[r²SCAN] ordered BaMg0.5Zn1.5Si2 (No. 115): absorption of a small sphere in water (400 to 700 nm) = 11 μm²/μm³, absorption of a small sphere in water (700 to 1350 nm) = 7.0 μm²/μm³
[r²SCAN+rVV10] Y4PtAuSe2 (P2/m): colour CIELAB (L*) = 62, colour CIELAB (a*) = 1, colour CIELAB (b*) = 9, colour CIELAB (C*) = 9
[r²SCAN] Sr2AgAu6Al (C2/m): theoretical band gap with spin-orbit coupling = 0.00 eV
[r²SCAN+rVV10] C8H14Cl4CuN4S2 (No. 2): effective density of valence states at 300 K = 5.9e+20 per cm³, distance to the next valence band of its spin = 0.00 eV, distance to the valence top of the other spin = 0.01 eV
[r²SCAN] Hf2CoAl8 (No. 123): width of hyperbolic range = 0.00 eV, mean interband ε2 from 800 to 2500 nm = 33
[r²SCAN] FrAsTeO6 (P312): electron density of states mass = 0.49 m_e, effective density of conduction states at 300 K = 8.5e+18 per cm³, distance to the next conduction band = 2.23 eV, hole mass = 2.8 m_e, hole density of states mass = 3.8 m_e, effective density of valence states at 300 K = 1.9e+20 per cm³
[r²SCAN] CsMgPO4 (No. 62): distance to the next valence band = 0.00 eV
[r²SCAN] Ca3Zn3Si (No. 12): volume = 23.2 Å³ per atom
[r²SCAN+rVV10] CaCoSi (P4/nmm): interband ε2 (0.5 eV) = 24, interband ε2 (0.75 eV) = 22, interband ε2 (1 eV) = 18, interband ε2 (1.25 eV) = 18, interband ε2 (1.5 eV) = 15, interband ε2 (2 eV) = 11
[r²SCAN] Mg2CdO2(SO4) (No. 2): energy of formation = -2.08 eV per atom
[r²SCAN] Mn3TiS6 (R3): shear modulus = 32.9 GPa, Young's modulus = 87.3 GPa, Poisson ratio = 0.33, density = 3.67 g/cm³, hydrostatic bulk modulus = 84.4 GPa, universal anisotropy index = 0.06
[r²SCAN] PaCo2Ir (No. 123): states at the Fermi level = 0.53 per eV per atom